Calculated properties

At the HSE level, the hexagonal Ni₅Al (101̄0) surface [P6̄2m, No. 189] (7.4 Å thick layer) shows a theoretical bandgap of 0.0 eV.
At the r²SCAN level, the rhombohedral Ti₂FeCoSb₂ (112̄0) surface [R3m, No. 160] (6.2 Å thick layer) (remark: doubtful: so small a gap may close between the k-points) shows a theoretical bandgap of 0.0 eV.